1. Re_4 on α-cristobalite SiO$_2$(101) with 4.9 F/nm², putative global minimum, unreacted with the surface: HSE06+D3(BJ)//r²SCAN+rVV10 (remark: the same calculation in r2SCAN+rVV10 missed its lab check; rests on an intact structure that is metastable against reacting with the surface) island binding energy per atom with respect to well-separated adatoms (> 0 if bound) 2.31 eV, E$_b$/n relative to isolated gas-phase atoms (positive = bound) 2.65 eV, energy cost of dividing into two surface-bound clusters with 2 and 2 atoms 5.01 eV